Compound	Space group	System	Functional	Remark	Result
α-quartz SiO2	P3221	N on O's site next to interstitial Cu, charge -1, spin 1/2, about C1 symmetry, nucleus: O with 2 Si at 1.60 to 1.65 Å, 3.37 Å from the atom with the most spin	DD-PBE0 on HSE06 geometries	this charge is never the stable one	isotropic ¹⁷O hyperfine coupling a -15.3 MHz; axial ¹⁷O hyperfine coupling b (A∥ = a + 2b) -2.98 MHz; quadrupole coupling eQVzz/h of ¹⁷O -5.43 MHz; net spin on the atom (in its Voronoi cell) 0.020 electrons
oxygen–indium neutral-atom pair in isolation	-	μ < 0 if In is δ−, lowest-energy electronic solution found	scalar-relativistic r²SCAN	-	dipole moment (1.1 Å apart) -1.49 D; dipole moment (1.2 Å apart) 0.02 D; dipole moment (1.3 Å apart) 1.12 D; dipole moment (1.4 Å apart) 1.97 D; dipole moment (1.5 Å apart) 2.63 D; dipole moment (1.6 Å apart) 3.14 D
acid dissociation equilibrium C2H4O2 ⇌ H⁺ + C2H3O2⁻ in aqueous solution	-	ligand, in any protonation state: acetate	PBE0-D3(BJ)/SMD//B3LYP-D4 with 12 explicit outer waters	the method's mean absolute error on like measurements is 1.6 log units	pKa at 25 °C 3.1
hydroxylated m-ZrO2(-111) with 4.5 bridging OH groups per nm²	-	reaction O-H* + BCl3 → O-BCl2* + HCl (first ligand exchange), slab model with a 1.33 nm² lateral cell	rev-vdW-DF2//r²SCAN+rVV10	not checked against measurements	adsorption energy before reaction (negative if bound) -2.06 eV; reaction energy (from the separated reactants to the separated products, at the best site found) -2.12 eV
amorphous oxide with a metal composition of In:Ga:Zn = 2:1:1	-	O atom (bonded to 2 In, 1 Ga and 1 Zn; 3.02 Å from the defect) at an O vacancy (charge 0; the missing O was bonded to 3 In and 1 Ga; nearest metals In at 1.5 Å, In at 1.9 Å, Ga at 2.4 Å, In at 2.8 Å and Zn at 3.2 Å)	r²SCAN	not checked against measurements; a learned potential made the glass; includes a lasting rearrangement of the glass; with the core hole its sign may differ	initial-state O 1s binding-energy shift (relative to its element's mean in the defect-free film) 0.74 eV; initial-state O 1s binding-energy shift (relative to the same atom without the defect) 0.50 eV
Si-terminated fluorite NiSi2(111) with a flat, clean surface	-	cut with its top layer 0.78 Å above the next (Ni) layer, primitive surface cell	PBEsol + Boltzmann transport	the same calculation in r2SCAN missed its lab check on pure metals	diffuseness 1 - p of electron scattering (share of drift momentum lost, 0 if specular) 0.497; added resistivity times thickness per surface of a thick film 14.08 μΩ cm nm; diffuseness 1 - p of electron scattering (share of drift momentum lost, 0 if specular) (before relaxation) 0.500; added resistivity times thickness per surface of a thick film (if it were fully diffuse) 28.32 μΩ cm nm
gas-phase EI fragmentation BH(PH3) + e⁻ → [B(PH3)]⁺ + H + 2e⁻	-	-	B2GP-PLYP-D3(BJ)//ωB97X-D3(BJ)	not checked against measurements	thermochemical threshold energy at 0 K 10.70 eV
Se-doped wurtzite Zn0.67Mg0.33O (2.08% anion substitution)	-	relaxed lattice parameters and positions (zero stress), one Zn32Mg16O47Se SQS, no configurational averaging	r²SCAN+rVV10	not checked against measurements	longitudinal sound speed along c at open circuit 6.75 km/s
bixbyite indium oxide	-	Zn_In, charge -1, on the In site with 6 O at 2.18 Å, atom: O with 3 In at 2.11 to 2.20 Å and 1 Zn at 2.17 Å, 2.2 Å from the defect	r²SCAN ΔSCF	such values missed their lab check	core-level O 1s binding-energy shift (relative to the perfect crystal) -0.68 eV; initial-state part of the O 1s shift (relative to the perfect crystal) -0.66 eV; final-state (screening) part of the O 1s shift (relative to the perfect crystal) -0.02 eV
Mn solute at the Σ5 (310)[001] STGB in bcc Mo	-	substitutional (Mo replaced), solute loading 3.19 atoms per nm²	LDA + Landauer transport	the same calculation in r2SCAN missed its lab check on pure metals' clean boundaries; the functionals differ widely on the added resistance; what a magnetic solute adds depends strongly on the functional; the functionals differ on the solute's moment; may not be converged	specific resistance of one spin channel alone (spin up) 1.49 fΩ m²; specific resistance of one spin channel alone (spin down) 1.23 fΩ m²
glassy HfSiO4	-	reaction Hf-O + NH3 → Hf-NH2 + H-O of one molecule with one Hf-O bond, on average for 3 bonds taken as representative	r²SCAN+rVV10	this method missed its lab check on reaction energies; a learned potential made the glass; the search is unsure in glasses with a metal; at some sites the attacked bond doesn't fully break	reaction energy (from the free gas and the empty glass, negative if favourable) 0.76 eV
a-Si3N4 with 4.3 NH2/nm² and 4.3 NH/nm²	-	reaction N-H* + Ru(EtCp)2 → N-Ru(EtCp)* + EtCpH (Ru(EtCp)2 = bis(ethylcyclopentadienyl)ruthenium) at a full inhibitor layer of 1,2,4-triazole (bound by triazole + NH2* → C2H2N3* + NH3; 3.4 per nm²), less one molecule per cell,, 1.16 nm² of surface per supercell	r²SCAN+rVV10	one patch of a glass that a learned potential made; the slab has a lower form	reacting H-C distance at the transition state 1.31 Å; reacting Ru-N distance at the transition state 2.25 Å; reacting N-H distance at the transition state 1.37 Å; reacting Ru-C distance at the transition state (shortest of 5) 2.17 Å; reacting Ru-C distance at the transition state (longest of 5) 3.00 Å
O at an interstitial site of the asymmetric 104° (2 -3 5)/(-1 0 -1) grain boundary in NiSi with the MnP structure	-	ML-potential energy ranking 141 of 156 (1 = lowest energy), solute loading 0.79 atoms per nm²	LAK + Landauer transport	the same calculation in r2SCAN missed its lab check on pure metals' clean boundaries; may depend on the cell's size; may not be converged	specific resistance added to the clean boundary's 0.030 fΩ m²; specific resistance 2.04 fΩ m²; mean electron reflection probability (incident from the (2 -3 5) grain) 53.3 %; mean electron reflection probability (incident from the (-1 0 -1) grain) 56.5 %; Landauer conductance per area 0.2685 ×10¹⁵ S/m²
organosilicate glass (SiCOH) with 25% of its bridges as Si-CH2-Si (Si32C16O48H32 model)	-	reaction Si-O + HBr → Si-Br + H-O of one molecule with one Si-O bond, single typical site: bond length 1.62 Å, Si under attack with 4 O neighbors, departing O with 2 Si neighbors and a bond angle of 144°	rev-vdW-DF2 on r²SCAN+rVV10 geometries	not checked against measurements; the glass is a bond-switching model	energy of the molecule beside the bond before it reacts (relative to the free gas and the empty glass) 0.31 eV
Al3Zr	I4/mmm	Ti on Al's site, the 4c Al site, D023 structure	GGA-PBEsol	it's magnetic in only some functionals	local magnetic moment of the Ti defect atom along the cell's 0.00 μB
gas-phase dissociative ionization e⁻ + MoO2Cl(NEtMe) → MoO2Cl⁺ + NEtMe + 2 e⁻	-	-	PBE0-D3(BJ)//ωB97X-D3(BJ)	not checked against measurements	thermochemical threshold energy at 0 K 12.95 eV
electron-induced dipolar dissociation of gaseous CH2CHO into HCO⁺ and CH2⁻	-	parent molecule: vinoxy radical	CCSD(T)//ωB97X-D3(BJ)	not checked against measurements	thermochemical threshold energy at 0 K 11.68 eV
Si-alloyed polar Pca2₁ HfO2 with Si on 6.25% of cation sites	-	(111) thin film, in-plane biaxial strain 0%, one Hf30Si2O64 quasirandom supercell, homogeneous ferroelectric switching along the Pbcm path in which O²⁻ penetrates the cation planes	r²SCAN+rVV10	-	volume per cation site (at the transition state) 32.65 Å³; computed band gap (at the transition state) 4.6 eV
the gas-phase reaction AsH2Et → AsH2 + Et	-	-	r²SCAN-D4//PBE0-D3(BJ)	-	bond dissociation enthalpy at 298 K 231.2 kJ/mol
Si vacancy near the Si3N4/Si(001) interface	-	Δz = 2.5 Å into Si from interface 2, site with coordination 4 (all Si)	HSE	one site in one model; this method missed its lab check	isotropic Si-29 hyperfine coupling of the atom with the most spin (charge state -1) -87.3 MHz
amorphous In-Ga-Zn oxide (In:Ga:Zn = 1:1:4)	-	Zn atom (bonded to 4 O; to 5 O without the defect; 2.61 Å from the defect) at an O vacancy holding one H (charge +1; as H on metal; the missing O was bonded to 1 In, 1 Ga and 2 Zn; nearest metals Ga at 1.9 Å, Zn at 2.0 Å, In at 2.5 Å, Zn at 2.6 Å and Zn at 3.3 Å)	HSE06 on r²SCAN geometries	such values missed their lab check; a learned potential made the glass	quadrupole coupling C_Q of ⁶⁷Zn -19.1 MHz
Ba-doped antipolar orthorhombic Pbca ZrO2 with 3.12% Ba on the cation sites and 1.56% charge-compensating O vacancies on the O sites	-	-3% biaxial strain relative to the polar phase's (111) plane, lowest-energy orientation for this phase, one Zr31BaO63 SQS cell	r²SCAN	not checked against measurements	shortest edge of the pseudocubic cell 5.006 Å; middle edge of the pseudocubic cell 5.085 Å; longest edge of the pseudocubic cell 5.234 Å
BCl3 adsorbed on W(110), with half a layer of O in threefold hollows (2×1)	-	coverage 0.88 per nm², intact	r²SCAN+rVV10	at best metastable, as a reacted form is lower in r2SCAN+rVV10	deformation energy of the surface 0.74 eV; deformation energy of the adsorbate 2.11 eV; interaction energy of the deformed adsorbate and surface -3.85 eV; nonlocal dispersion term of the adsorption energy -0.52 eV; zero-point energy change on adsorption 0.02 eV; highest harmonic wavenumber of the adsorbate 964 cm-1
gadolinium- and gallium-doped Pca2_1 ZrO2 with the two dopants on 6.25% and 6.25% of the cation sites respectively and 3.12% of the O sites vacant for charge compensation	-	mechanically free, single Zr28Gd2Ga2O62 SQS, monodomain, long axis as 1, polarization as 3, sign of P taken from the fluorite reference	GGA-PBEsol	not checked against measurements	elastic constant C11 305 GPa; elastic constant C22 316 GPa; elastic constant C33 353 GPa; elastic constant C23 119 GPa; elastic constant C13 104 GPa; elastic constant C12 125 GPa